{"compound": "BiSbTe3", "space_group": "R3m", "method": "HSE06", "calculated smallest direct gap [eV]": 0.48, "calculated E_g (with SOC) [eV]": 0.06}